Calculated properties

crystal & space group & case & method & remark & result \\
\hline
CF2/Rh(111), clean surface & - & molecular adsorption, coverage 1.01 nm⁻² & vdW-DF2 & - & d_min(C_ads-Rh_surf) 2.07 angstrom \\
Ru(0001), with a full layer of H in fcc hollows & - & C atom (in C7H20NSi, which has no bond to the surface; bonded to 2 H, C and N; one of 2 alike) of reacted SiMe3(NEt2) (turned into C7H20NSi (with H from the slab, with no bond to the surface)), coverage 0.99 per nm² & r2SCAN+rVV10 & other products may be lower & d(C–H) 1.09 angstrom; bonded C–C distance 1.51 angstrom; d(C–N) 1.51 angstrom; height h above the top non-H atom of the adsorbate-free slab 3.4 angstrom \\
a-InGaZnO4 at a low density of 4.75 g/cm³ & - & Zn atom (bonded to 4 O; 2.77 Å from the defect) at interstitial H (charge -1; as H on metal; nearest metals In at 1.8 Å, Ga at 2.7 Å, Zn at 2.8 Å, Ga at 3.1 Å and In at 3.3 Å) & LAK on r2SCAN geometries & such values missed their lab check; a learned potential made the glass; usually not the lowest form at this charge & ⁶⁷Zn C_Q 36.5 MHz \\
non-crystalline HfO2 with 6.7 F atoms per square nanometre & - & reaction HfCl4* → Hf vacancy + HfCl4(g) at a top Hf atom (originally bonded to 5 F and 1 O), lateral cell area of 1.19 nm² & RPBE//r2SCAN+rVV10 & not checked against measurements; a state may be metastable; one patch of a glass that a learned potential made; the surface is metastable, as it has a lower form & etch product desorption energy 1.02 eV \\
polar orthorhombic (Pca21) HfO2 with Yb on 12.5% of the cation sites and compensating vacancies on 3.12% of the O sites & - & stress-free, one quasi-random Hf28Yb4O62 cell & r2SCAN+rVV10 & - & density 10.296 g/cm³; effective frequency of the polar lattice vibrations 290 1/cm \\
T-phase (P42/nmc) Hf0.5Zr0.5O2 (100) film with 8 layers of metal ions and vacuum on both sides & - & (hkl) in the 3.6 × 3.6 × 5.2 Å cell setting, Hf/Zr ordered in alternate planes, in-plane ε_xx = ε_yy = -3%, no adsorbates & r2SCAN+rVV10 & not checked against measurements; the film left that phase as it relaxed, and what it became depends on the search & average nearest-neighbour bond length in cation plane 7 starting from the higher-vacuum-level face 2.117 angstrom; average nearest-neighbour bond length in cation plane 8 starting from the higher-vacuum-level face 2.112 angstrom \\
a-In–Ga–Zn–O with cation ratio In:Ga:Zn = 3:1:1 & - & metal with a share of the trapped electrons at interstitial H (charge -1; with two electrons trapped on metals) & r2SCAN ΔSCF & not checked against measurements; a learned potential made the glass; without the cell's charged background, about 0.2 eV higher per unit of positive charge; most sites may ionize in a larger cell; most sites include a lasting rearrangement of the glass; most sites are probably less stable than at charge +1 & site-averaged In 3d CLS (17 In sites, site BE minus mean In BE in the defect-free film) -0.44 eV; In 3d BE shift vs. the defect-free film's In mean (lowest of 17 In sites) -0.99 eV; highest In 3d core-level shift among 17 In sites, relative to the mean In 3d binding energy of the defect-free film -0.01 eV; mean In 3d core-level binding-energy shift over the 4 sites bonded to 3 O (relative to the In mean in the defect-free film) -0.42 eV; mean In 3d core-level binding-energy shift over the 8 sites bonded to 4 O (relative to the In mean in the defect-free film) -0.48 eV; mean In 3d core-level binding-energy shift over the 5 sites bonded to 5 O (relative to the In mean in the defect-free film) -0.38 eV \\
monoclinic zirconia & - & substitutional hafnium on the zirconium site, charge 0, atom: O with 2 Zr at 2.05 to 2.16 Å and 1 Hf at 2.06 Å, 2.1 Å from the defect & HSE06 ΔSCF on r2SCAN geometries & such values missed their lab check & O 1s binding energy shift with respect to the corresponding site in the pristine bulk 0.01 eV; O 1s core-level binding energy shift relative to the average over O sites in the perfect crystal -0.24 eV \\
unfunctionalized (10-10) face of ZnO in the wurtzite structure & - & N atom (in C3H8N; bonded to 2 C, and to 2 Zn of the surface) of the adsorbed product of the step Hf(NEtMe)4 → Hf(NEtMe)3* + NEtMe*, areal coverage of 0.75 per square nanometer & HSE06 ΔSCF on r2SCAN+rVV10 geometries & its lab check passed, but had no case like this; the product may have lower forms & N 1s XPS binding energy referred to the vacuum level of the surface before adsorption and calibrated to a single measured peak 402.86 eV \\
amorphous In2O3 (a-In2O3) & - & O atom (bonded to 3 In; to 4 In without the defect; 3.29 Å from the defect) at an O vacancy (charge +2; the missing O was bonded to 3 In; nearest metals In at 2.1 Å, In at 2.5 Å, In at 3.3 Å, In at 3.4 Å and In at 3.5 Å) & LAK on r2SCAN geometries & such values missed their lab check; a learned potential made the glass; includes a lasting rearrangement of the glass & ¹⁷O NMR quadrupolar coupling parameter C_Q -4.20 MHz \\
single Cu adatom on α-cristobalite SiO2(101) with 2.4 OSiMe3 and 2.4 OH per nm² & - & without surface reaction & HSE06+D3(BJ)//r2SCAN+rVV10 & the same calculation in r2SCAN+rVV10 missed its lab check; an atom lies within the surface & adatom adsorption energy vs. free atom, sign chosen so that positive means bound 0.47 eV \\
HCl(a) + O(a) → OH(a) + Cl(a) on Cu(111) & - & - & optB88-vdW//rev-vdW-DF2 & not checked against measurements & energy of reaction with all species adsorbed separately -1.66 eV \\
Si2H6* → 2 SiH3* on F-precovered Mo(110) (7.1 F/nm²) & - & simulation cell of 1.12 nm² in the surface plane & rev-vdW-DF2 & not checked against measurements; the layer rearranges into a higher form than its reference, and a lower one may exist; an adsorbate has partly split; an adsorbed state may be short-lived; it may split as it lands & energy of reaction with all species adsorbed separately -0.83 eV \\
the reaction O2* → 2 O* on Ir(111) precovered with 1.9 (MeCp) per nm² & - & 1.61 nm² cell & rev-vdW-DF2 & - & TS bond distance of the cleaving O–O bond 1.68 angstrom; magnitude of the TS imaginary frequency with the slab atoms held fixed 371 1/cm; q_Bader(ads) at the TS -0.97 e; ZPE correction to E_a,fwd -0.03 eV \\
hydrogen-terminated germanium (100)-(2×1) with one hydrogen atom at each end of every dimer & - & band of the rock of CH3 bonded to C (the 2nd highest in wavenumber of 4 such; 3 modes per cell) at the reacting site after the step Ge-H* + Hf(NEtMe)4 → Ge-Hf(NEtMe)3* + HNEtMe, lateral cell size 1.3 nm² & DFT (PBEsol) & not checked against measurements; the product may have lower forms; rough, from few k-points & per-cell infrared absorption intensity summed over x and y in the surface plane 100 km/mol \\
gaseous MgO⁺ & - & doublet, cation of: magnesium monoxide & ωB97X-D3(BJ) & - & d(Mg–O) 1.818 angstrom \\
anatase TiO2 supercell of 8 formula units with 4 Al and 4 Ta substituting for Ti & - & lowest in energy of the arrangements tried, relaxed to σ_ij = 0, P2/c space group, indexed on the ideal anatase cell with a ≤ b & PBEsol on r2SCAN+rVV10 geometries & not checked against measurements & ⟨Z*_aa⟩ of O -2.30 e; site-averaged b-axis Born effective charge of oxygen -2.30 e; average c-axis Born charge of oxygen -2.28 e \\
bare amorphous Al2O3 & - & MoF6 adsorbed, 1.11 nm² cell, gas at 10 Pa & transition-state theory on rev-vdW-DF2//r2SCAN+rVV10 & this method missed its lab check on desorption; one patch of a glass that a learned potential made; the adsorbed molecule has a nearly broken bond & log10 of the equilibrium fractional coverage by the intact molecule at 250 °C, ignoring reactions 0.0 \\
O vacancy in monoclinic HfO2(010) stack with TiN(001) electrodes and 7.5 extra O per nm² & - & distance to the outermost electrode plane 7.4 Å, interface 1, in HfO2 (monoclinic), coordination 3 Hf, sheet density 9.4×10¹³ cm⁻² & r2SCAN meta-GGA & one site in one model & charge state at the electrode Fermi level 2 e; number of electrons donated to the metal gate by the defect, Bader partitioning 0.71; nearest Hf-Hf distance spanning the vacancy 3.62 angstrom \\
Ar + Ga system (two neutral atoms in free space) & - & lowest-energy electronic solution found, vs. two non-interacting atoms & scalar-relativistic ωB97M-V & not checked against measurements & energy relative to the separated atoms at R = 0.2 Å 10440.1 eV; energy relative to the separated atoms at R = 0.25 Å 6423.2 eV; energy relative to the separated atoms at R = 0.3 Å 4139.8 eV; energy relative to the separated atoms at R = 0.35 Å 2804.9 eV; energy relative to the separated atoms at R = 0.4 Å 1990.6 eV; energy relative to the separated atoms at R = 0.45 Å 1464.3 eV \\
NH2/NH-terminated β-Si3N4(0001) with 6.0 NH2 nm⁻² and 6.0 NH nm⁻² & - & C atom (in C3H9HfO3; bonded to 3 H and O; one of 3 alike) of the adsorbed product of the step N-H* + Hf(OMe)4 → N-Hf(OMe)3* + MeOH, areal coverage of 0.67 per square nanometer & PBEsol ΔSCF on r2SCAN+rVV10 geometries & its lab check passed, but had no case like this; the product may have lower forms & C 1s XPS binding energy referred to the vacuum level of the surface before adsorption and calibrated to a single measured peak 289.96 eV \\
NH2 on Si(100)(2×1) with a single OH and a single H on each dimer, the OH groups aligned on one side of the row & - & coverage 0.85 per nm², reacted: its N on 2 Si, inserted into a surface bond, and in the surface 1 Si-Si bond opened & r2SCAN+rVV10 & not checked against measurements; electrons probably enter the slab's conduction band, so it's sensitive to the cell and method; other products may be lower & reactive adsorption energy from the gas (negative if exothermic) -2.41 eV \\
conversion of the ring species cyclo[CCH2CH2CHCHCHCH2CH]* to cyclo[CCCH2CH2CHCHCHCH2]* with release of H* onto Al/Ir-terminated IrAl(110) & - & - & rev-vdW-DF2 & this method missed its lab check & E_a from the adsorbed reactant 0.03 eV \\
titanium nitride (TiN) & Fm-3m & freestanding (100) thin film (t = 1.48 nm), 7 monolayers, 300 K, transport along [001] & PBEsol on rescaled r2SCAN geometries & not checked against measurements & Sharvin conductance per unit width 22.0 G₀/nm; Sharvin conductance per unit area 1.16 ×10¹⁵ S/m²; Sharvin conductance per unit area relative to the bulk value 1.02; conductivity normalised by its bulk value at the same constant τ 0.919 \\
amorphous Si4O5N2 & - & one Ar atom, at one cell's bottleneck, in a ring of 7 Si, 3 N and 4 O atoms, centred 2.16 Å from the nearest atom of the undisturbed glass, closest contact Ar to O 2.50 Å & transition-state theory on r2SCAN+rVV10 & not checked against measurements; a learned potential made the glass; uncertain by an order of magnitude or more; a real film may be far more permeable & log10 permeability coefficient (mol m⁻¹ s⁻¹ Pa⁻¹) for that cell at 25 °C, dilute gas -57.4; log10 permeability coefficient (mol m⁻¹ s⁻¹ Pa⁻¹) for that cell at 200 °C, dilute gas -41.5; log10 permeability coefficient (mol m⁻¹ s⁻¹ Pa⁻¹) for that cell at 400 °C, dilute gas -33.4; log10 permeability coefficient (mol m⁻¹ s⁻¹ Pa⁻¹) for that cell at 900 °C, dilute gas -25.3 \\
an isolated pair of neutral K and Rh atoms & - & lowest electronic state found, relative to the separate atoms & scalar-relativistic MP2 & not checked against measurements & energy relative to the separated atoms at R = 0.8 Å 304.7 eV; energy relative to the separated atoms at R = 0.9 Å 180.4 eV; energy relative to the separated atoms at R = 1 Å 109.7 eV; energy relative to the separated atoms at R = 1.1 Å 68.21 eV; energy relative to the separated atoms at R = 1.2 Å 42.59 eV; energy relative to the separated atoms at R = 1.3 Å 26.13 eV \\
one Ir atom on free-standing monolayer h-BN with a single B vacancy whose 3 rim atoms are replaced by O & - & at the transition state for passing through & r2SCAN+rVV10 & - & distortion energy of the sheet 4.03 eV \\
gallium nitride (GaN) & P63mc & wurtzite, (10-10)[0001] shear, all other stress components relaxed & r2SCAN meta-GGA & - & Cauchy shear stress at 21% shear strain 19.5 GPa; Cauchy shear stress at 24.5% shear strain 22.3 GPa; Cauchy shear stress at 28% shear strain 24.7 GPa; Cauchy shear stress at 31.5% shear strain 26.8 GPa \\
Ag & Fm-3m & free-standing 0.46 nm diameter [100] nanowire, 4 atoms per repeat & r2SCAN meta-GGA & - & mean change in bond length after relaxation, relative to the as-cut structure -3.6 %; greatest width of the nanowire between atomic centres 2.7 angstrom \\
amorphous SiO2 on amorphous InGaZnO4 & - & O atom (bonded to 1 H at 1.01 Å, 1 Ga at 1.90 Å and 1 In at 2.17 Å; bonded to the added H; 6.8 Å into the amorphous InGaZnO4 from the interface) at an O vacancy with added H (charge +3; 6.3 Å into the amorphous InGaZnO4 from the interface) in a stack & r2SCAN ΔSCF on HSE06 geometries & atoms' shifts narrowly missed their lab check; one small model of the interface; includes a wider rearrangement of the stack; atoms move off their sites; the passivant doesn't stay bonded at the defect & change in the same atom's O 1s binding energy on introducing the defect 2.63 eV \\
Si0.5Ge0.5(100)-(2×1) slab with every dimer atom bonded to a single Cl & - & etch step Cl2(g) → Cl (held as an anion, near the surface but with no covalent bond to it) + Cl (on the site's own Si and its neighbour Ge), with the surface's Si-Ge parted (the first reaction of Cl2 near the Si-Ge back bond of (*Ge)(*GeCl)(*Si)SiCl), lateral cell area of 1.22 nm² & transition-state theory on HSE06-D3(BJ)//r2SCAN+rVV10 & r2SCAN+rVV10 missed its lab check on barriers; another bond may react more easily; one random arrangement of the alloy & log10 of the gas-surface reaction rate per open site in s⁻¹ at 1 Torr and 25 °C, gas phase as the initial state -6.4; log10 of the gas-surface reaction rate per open site in s⁻¹ at 1 Torr and 250 °C, gas phase as the initial state -2.6; log10 of the gas-surface reaction rate per open site in s⁻¹ at 1 Torr and 600 °C, gas phase as the initial state -0.4; log10 of the surface reaction rate constant in s⁻¹ at 25 °C, from the adsorbed state 0.2; log10 of the surface reaction rate constant in s⁻¹ at 250 °C, from the adsorbed state 5.2 \\
O-site F in amorphous In-Zn mixed oxide ([In]:[Zn] = 1:2) & - & at the oxygen site with four zinc nearest neighbours at 1.88, 1.92, 1.94 and 2.12 Å prior to defect formation & HISS & a learned potential made the glass; not checked against measurements; one site in one model & reaction energy ΔE for V_O (charge 0) + ½F2 → filled site (charge +1) with E_F at the conduction band minimum (negative if favourable) -4.79 eV; reaction energy ΔE for V_O (charge +2) + ½F2 → filled site (charge +1) with E_F at the conduction band minimum (negative if favourable) -4.51 eV \\